| formula | symmetry | system | method | remark | result |
|---|---|---|---|---|---|
| Ni2Si | Pnma | free-standing 0.81 nm diameter [010] nanowire, 18 atoms per repeat, as Ni12Si6, 300 K, current along the wire | RPBE on rescaled r2SCAN geometries | not checked against measurements; partly reconstructed from the ideal cut | ballistic-limit conductance (chemical potential shift Δμ = -0.2 eV) 4.62 G₀; ballistic-limit conductance (chemical potential shift Δμ = -0.1 eV) 4.35 G₀; ballistic-limit conductance (chemical potential shift Δμ = +0.1 eV) 4.46 G₀; ballistic-limit conductance (chemical potential shift Δμ = +0.2 eV) 4.28 G₀ |
| cleavage of CH3CH* into CH3C* and H* on Al/Cu-terminated η2-CuAl(001) (setting with b shortest and a longest) | - | - | harmonic transition-state theory on rev-vdW-DF2 | this method missed its lab check on barriers | base-10 logarithm of the forward reaction rate constant in s⁻¹ at 200 °C -3.2; base-10 logarithm of the forward reaction rate constant in s⁻¹ at 300 °C -0.3; base-10 logarithm of the forward reaction rate constant in s⁻¹ at 400 °C 1.8; lg(k_rev/s⁻¹) at 300 °C, site-normalised, unit coverages 3.1 |
| amorphous Ga-Zn-O with Ga:Zn = 1:1 | - | O atom (bonded to 2 Ga and 1 Zn; 3.05 Å from the defect) at an O vacancy (charge +2; the missing O was bonded to 1 Ga and 2 Zn; nearest metals Ga at 2.3 Å, Zn at 2.4 Å, Zn at 2.9 Å, Ga at 2.9 Å and Ga at 3.1 Å) | r2SCAN | not checked against measurements; a learned potential made the glass; without the cell's charged background, about 0.2 eV higher per unit of positive charge; with the core hole its sign may differ | O 1s BE shift (initial state only) vs. mean O BE of the defect-free film 0.24 eV; ΔE_B(O 1s, initial state) with respect to the same site in the defect-free cell 0.39 eV |
| wurtzite-structure GaN containing 25 at.% magnesium and 8.33 at.% molybdenum relative to total cations | - | unstressed, one Ga32Mg12Mo4N48 SQS, +P to −P along the lowest unconstrained path located, 48 f.u. switched | r2SCAN | not checked against measurements | ferroelectric switching energy barrier 84.0 meV per formula unit |
| ruthenium | P63/mmc, #194 | pair of substitutional tungsten (replacing ruthenium) and interstitial hydrogen atoms, 96-site supercell, pair separation 3.57 Å, 2 common host neighbors, H coordinated by 6 Ru | r2SCAN | not checked against measurements | E_bind (> 0 attractive, < 0 repulsive) 0.020 eV |
| zinc substituting for hafnium near the interface of amorphous HfO2 on amorphous InGaZnO4 | - | 1.3 Å from interface 2 into the amorphous HfO2 layer, 6 O neighbours, Fermi level at the valence-band maximum of amorphous InGaZnO4, elemental references hcp Zn and hcp Hf | HSE06 | one site in one model; includes a wider rearrangement of the stack; a hybrid's energy for a metal is a doubtful reference; not checked against measurements | formation energy, charge state +2 5.49 eV; formation energy, charge state +1 7.26 eV; formation energy, charge state 0 8.79 eV |
| zinc blende gallium phosphide | F-43m, #216 | point defect Nb(Ga), charge +1, spin 1/2, about D2d symmetry, nucleus: Ga with 4 P at 2.35 to 2.38 Å, 3.91 Å from the atom with the most spin, mean of 8 alike | DD-PBE0 on HSE06 geometries | the isotropic part lacks core polarization | ⁶⁹Ga isotropic hyperfine coupling 92.4 MHz; axial hyperfine coupling constant b of ⁶⁹Ga (with A∥ = a + 2b) 4.44 MHz |
| cluster of 2 Sb atoms on a 4H-SiC(0001) surface whose top-layer Si atoms are each terminated by a single H | - | before reaction with the surface | HSE06+D3(BJ)//r2SCAN+rVV10 | the same calculation in r2SCAN+rVV10 missed its lab check | energy of the heaped or upright form relative to the flat-lying form 0.08 eV |
| amorphous Ga-Zn oxide (Ga:Zn = 5:1) | - | O atom (of a hydroxyl; neighbours Ga at 1.86 Å (which has 4 O), Ga at 2.04 Å (5 O); H at 1.007 Å; 1.01 Å from the defect) at interstitial H (charge +1; as a hydroxyl; nearest metals Ga at 2.3 Å, Ga at 2.5 Å, Zn at 2.6 Å, Ga at 2.6 Å and Zn at 3.1 Å), 1 eV broadening, energy scale calibrated to ZnO's measured peak | LAK with a full core hole on r2SCAN geometries | such values missed their lab check; a learned potential made the glass | O K-edge absorption onset at a cross section of 0.25 Mb 533.25 eV; O K-edge XAS intensity-weighted average energy (IWAE, 528–548 eV) 540.14 eV; X-ray absorption peak energy E_p (O K edge, 1st of 3 peaks) 534.3 eV; hν at the 2nd of 3 O K-edge absorption maxima 540.4 eV; photon energy at the 3rd of 3 O K-edge absorption maxima 545.1 eV |
| a free-standing (011) film of 4 cation layers cut from polar orthorhombic (Pca21) Hf0.5Zr0.5O2 | - | polar axis c, Hf and Zr in alternate planes, with 3 H2O taken up on each face and 1 × (H⁺ taken off on the positive face and H⁺ added on the negative face) per 37 Å² cell | HSE06 on r2SCAN+rVV10 geometries | not checked against measurements | surface energy per unit area (mean of both faces, relative to the crystal and free H2O at 0 K) -0.09 J/m^2; relative energy (references: bulk monoclinic P21/c and free H2O, 0 K) 13.5 meV per cation |
| antiparallel-stacked heterobilayer of MgBr2 atop GaSe with the stacking sequence AbbA BaC | - | stacking listed bottom to top, anions in uppercase, layers strained to a common in-plane lattice constant | HSE06-D3(BJ) on r2SCAN+rVV10 geometries | not checked against measurements | potential step (top vacuum minus bottom vacuum) 83.4 mV |
| wurtzite aluminum nitride | - | Zr(Al)–Ga(Al) complex, charge 0, spin 1/2, about Cs symmetry, nucleus: Zr with 5 N at 2.06 to 2.72 Å, part of the defect and with the most spin | PBEsol on HSE06 geometries | hardly checked against measurements for such a metal; much of the isotropic part may be the PAW potential's error; the isotropic part is numerically unsure by about 3 MHz; the orbital term is left out, and may be large; the isotropic part lacks core polarization | isotropic component of the ⁹¹Zr hyperfine tensor 58.7 MHz |
| antimonselite (antimony selenide) | - | point defect Si(i) | r2SCAN+rVV10 | - | nearest-neighbor Si-Se distance (charge state +4) 2.23 angstrom; nearest-neighbor Si-Se distance (charge state +2) 2.27 angstrom; nearest-neighbor Si-Se distance (charge state 0) 2.31 angstrom |
| antipolar orthorhombic (Pbca) ZrO2 with Ba on 6.25% of the cation sites and W on 6.25% of the cation sites | - | stress-free, one quasi-random Zr28Ba2W2O64 cell | LDA | not checked against measurements | minimum pseudocubic lattice parameter 5.038 angstrom; middle pseudocubic lattice parameter 5.075 angstrom; longest pseudocubic lattice parameter 5.227 angstrom |
| gaseous Ir(PMe3) | - | name: (trimethylphosphine)iridium | binary-encounter-Bethe (BEB) theory on G0W0 levels//ωB97X-D3(BJ) | not checked against measurements | electron-impact ionisation rate coefficient for Maxwellian electrons at kT = 2 eV 2.8e-15 m³/s; electron-impact ionisation rate coefficient for Maxwellian electrons at kT = 3 eV 1.3e-14 m³/s; electron-impact ionisation rate coefficient for Maxwellian electrons at kT = 5 eV 5.7e-14 m³/s; electron-impact ionisation rate coefficient for Maxwellian electrons at kT = 10 eV 2.2e-13 m³/s |
| α-gallium nitride | - | v(N)–In(Ga) complex, charge +2, spin 1/2, about Cs symmetry, nucleus: In with 3 N at 2.10 to 2.11 Å, part of the defect and with the most spin | HSE06 | the isotropic part lacks core polarization | ¹¹⁵In isotropic hyperfine constant 712 MHz; ¹¹⁵In anisotropic HF coupling A_aniso (A∥ = A_iso + 2A_aniso) 95.4 MHz |
| rhombohedral barium titanate | R3m, #160 | point defect Er(Ti) | r2SCAN with HSE06 band edges | a further charge may be stable; this method missed its lab check | q_max (stable charge states) 1 e; lowest stable charge state -1 e |
| fcc Cu symmetric tilt Σ5 (310)/[001] GB with Re solute | - | one solute per 0.81 nm² of boundary area | r2SCAN | only its sign was checked against measurements | change in ideal work of separation per segregant atom, Rice-Wang thermodynamic model, segregant at its most favourable site on either fracture surface (negative if embrittling) 0.08 eV; change in ideal work of separation per area, solute in its most stable free-surface site on either side 0.02 J/m^2 |
| HCHO adsorbed on Mo(110) precovered with 1.7 C6H6 per nm² | - | 1.75 nm² cell | optB88-vdW//rev-vdW-DF2 | the same calculation in rev-vdW-DF2 missed its lab check on clean surfaces | ΔE_ads (negative for stable adsorption) -2.35 eV |
| bare (100) face of W | - | one impact of a neutral 25 eV He atom, perpendicular impact on a slab at 0 K, lateral offsets of 1.18 and 1.79 Å from two uppermost W atoms, depth positive below the highest host atom and negative above | r2SCAN molecular dynamics | one trajectory, not a mean | slab KE at t = 0.4 fs 0.00 eV; slab KE at t = 2.3 fs 0.00 eV; slab KE at t = 4.1 fs 0.00 eV; slab KE at t = 6 fs 0.00 eV; slab KE at t = 8 fs 0.01 eV; slab KE at t = 10.3 fs 0.13 eV |
| V_O defect in the interface region of a-Hf0.5Zr0.5O2 on a-SiO2 | - | 1.3 Å into the amorphous Hf0.5Zr0.5O2 from interface 2, total charge +1, reaction: H in the O vacancy → the vacancy + H on a nearby anion | r2SCAN + transition-state theory with a kT/h prefactor | one path at one site in one model; not checked against measurements | log10 of the ZPE-corrected forward rate constant in s⁻¹ at 125 °C -21.0; log10 of the ZPE-corrected forward rate constant in s⁻¹ at 400 °C -6.9; log10(k_rev/s⁻¹) with zero-point energy correction at 125 °C 9.6; log10(k_rev/s⁻¹) with zero-point energy correction at 400 °C 11.2 |
| Si(100)-(2×1) with 0.5 ML NH2 and 0.5 ML H (one of each on every dimer, NH2 all on one side of the row) | - | band of the twist of CH2 bonded to C and N (mixed with the wag of CH2 bonded to C and N; 3 modes per cell) at the reacting site after the step N-H* + Hf(NEtMe)4 → N-Hf(NEtMe)3* + HNEtMe, cell covering 1.2 square nanometres | r2SCAN+rVV10 | the product may have lower forms | min. harmonic freq. in the band 1320 1/cm; ω_harm (highest mode of the band) 1334 1/cm |
| α-Al2O3(0001) hydroxylated to 15.3 bridging OH/nm² | - | reaction O-H* + O-In(OH)2* → (O)2In(OH)* + H2O (condensation; following O-H* + InMe3 → O-InMe2* + CH4 and then O-InMe2* + H2O → O-InMe(OH)* + CH4 and then O-InMe(OH)* + H2O → O-In(OH)2* + CH4; the grafted In is bonded to one O and two OH of the surface), calculated in a cell of 1.37 square nanometers | rev-vdW-DF2//r2SCAN+rVV10 | not checked against measurements | activation energy E_a 0.72 eV; E_a,rev (from adsorbed products) 0.11 eV; maximum rise in energy from any state to a later one on the full reaction and desorption profile 1.25 eV |
| amorphous SiOCN with 11% H (modelled as Si40O40N18C10H14) | - | reaction Si-C + H2S → Si-SH + H-C of one molecule with one Si-C bond, at one 1.88 Å bond picked as typical, with the attacked Si bonded to 2 O, 1 N and 1 C, and the leaving C to 4 Si at angles of 105°, 111° and 122° to the bond, at the transition state | r2SCAN+rVV10 | the glass is a bond-switching model | Bader effective charge of the Si being attacked 2.99 e; QTAIM charge of the leaving C atom -2.37 e; atoms-in-molecules (AIM) net charge of the molecule's sulfur -0.47 e; net atomic charge of the transferred H from Bader analysis 0.18 e |
| amorphous InGaZnO4 with 6.9 OH per nm² | - | band of the wag of SiH2 bonded to two O (one mode per cell) at the reacting site after the step O-SiH2(NEt2)* + H2O → O-SiH2(OH)* + HNEt2 (earlier: SiH2(NEt2)2 binds at O-H and loses NEt2 as HNEt2), 1.2 nm² cell | rev-vdW-DF2 | such values missed their lab check in r2SCAN+rVV10; one small patch, and a learned potential made the glass; the product may have lower forms | harmonic vibrational wavenumber ν̃ 905 1/cm |
| amorphous Hf2Si2O5N2 | - | reaction Hf-O + NH3 → Hf-NH2 + H-O of one molecule with one Hf-O bond, at one 1.89 Å bond picked as typical, with the attacked Hf bonded to 3 O and 2 N, and the leaving O to 1 Si and 1 Hf at an angle of 157° to the bond | r2SCAN+rVV10 | barely checked against measurements; a learned potential made the glass; probably about 0.2 eV too low, to judge by coupled cluster on molecules; the search is unsure in glasses with a metal; the attacked bond doesn't fully break | reaction barrier measured from the free molecule and the empty glass 1.81 eV; barrier to reaction from the molecule's energetically most favourable state beside the bond 2.47 eV |
| zircon-type hafnium silicate | - | substitutional vanadium impurity at the hafnium site, charge -1, spin 1, about Cs symmetry, nucleus: Si with 4 O at 1.62 to 1.63 Å, 2.85 Å from the atom with the most spin | PBEsol on HSE06 geometries | - | atomic spin population (Voronoi partitioning) 0.000 electrons |
| a regular Si-Si bond with added H near the interface of SiO2 on relaxed Si0.5Ge0.5(001) | - | 0.7 Å into the Si0.5Ge0.5 from interface 2 | r2SCAN | one site in one model; shallow levels aren't counted; the passivant doesn't stay bonded at the defect | thermodynamically stable charge state for E_F at the Si0.5Ge0.5 valence band maximum 1 e; equilibrium charge state with E_F at the conduction band edge of Si0.5Ge0.5 -1 e |
| post-reaction complex of the ligand exchange Nb(C2H5)F4 + Zn(C2H5)2 → Nb(C2H5)2F3 + Zn(C2H5)F in the gas phase | - | S = 0 | PBE0-D3(BJ)//ωB97X-D3(BJ) | not checked against measurements | enthalpy relative to the separated reactants at 298 K -29.2 kJ/mol |
| α-cristobalite SiO2(101) slab with single (Q3) silanols at a coverage of 4.9 nm⁻² | - | O atom (in C12H14O3Y; bonded to 2 O) of the adsorbed product of the step O-Y(MeCp)2* + O3 → O-Y(MeCp)(MeCpO3)* (earlier: Y(MeCp)3 binds at O-H and loses MeCp as MeCpH), surface concentration Γ = 0.61 nm⁻² | HSE06 ΔSCF on r2SCAN+rVV10 geometries | its lab check passed, but had no case like this; the product may have lower forms; less sure, as electrons probably drifted into a level that the hole pulls down | O 1s core ionization energy (relative to the vacuum level of the surface with no adsorbate, calibrated using one experimental peak) 540.06 eV; O 1s core-level shift with respect to the substrate line 2.11 eV |
| non-crystalline In–Ga–Zn oxide with [In]:[Ga]:[Zn] = 2:3:1 | - | O atom (bonded to 1 In and 2 Ga; 2.56 Å from the defect) at interstitial H (charge -1; as H on metal; nearest metals Ga at 1.9 Å, In at 1.9 Å, Ga at 3.0 Å, Ga at 3.2 Å and Ga at 3.3 Å) | HSE06 on r2SCAN geometries | such values missed their lab check; a learned potential made the glass; usually not the lowest form at this charge | C_Q(¹⁷O) 5.14 MHz |
| amorphous In-Ga-Zn oxide (In:Ga:Zn = 1:2:1) | - | Zn atom (neighbours O at 1.85, 1.86 and 1.89 Å; nearest metal Ga at 2.99 Å; 2.54 Å from the defect) at an O vacancy (charge +2; the missing O was bonded to 2 In, 1 Ga and 1 Zn; nearest metals In at 2.3 Å, In at 2.5 Å, Ga at 2.5 Å, Zn at 2.5 Å and In at 3.3 Å) | r2SCAN | such values missed their lab check; a learned potential made the glass | ⁶⁷Zn quadrupolar coupling constant C_Q 60.6 MHz; η (EFG) 0.21 |